DFT results

crystal; symmetry; system; theory; remark; result
Sr4BiP2; I-42d, tetragonal; -; DFT (r2SCAN); -; mean density of states in a window of roughly ±0.4 eV centred on EF 0.750 states/eV per atom
Ag2ZnSiS4; Pc, monoclinic; arsenic incorporated on the sulfur sublattice (As(S)) (site 2 of 4), 1 of 16 replaced; r²SCAN+D3(BJ); -; ΔE_sub 2.15 eV
(11-20) Au3Ag surface; P-6m2, hexagonal; 4.3 Å thick film; DFT-LDA; doubtful; work function 5.39 eV
Zr3Ti3V4Si6; Amm2, orthorhombic; neutral silicon vacancy (Vac(Si)) (next to 2 Si, 2 Ti, 4 V and 3 Zr), pure-element reservoirs, 32-atom supercell; DFT (PBEsol); -; energy of formation 3.98 eV
LiZnPO4; I-4; (100) surface, 11.8 Å film; vdW-DF3-opt1; -; electron affinity χ 4.02 eV
SrCdAsI; R-3m, rhombohedral; -; PET-OMat-S+D3(BJ) (machine-learned potential); -; bulk modulus 24 GPa
Ta4CN; C2/m, monoclinic; neutral hydrogen interstitial defect (H(i)), pure-element reservoirs, 36-atom supercell; PET-OMat-S (machine-learned potential); -; energy of formation -0.02 eV
TaP; I41md; (100) surface, 9.9 Å film; DFT (r2SCAN); -; E_surf 2.91 J/m²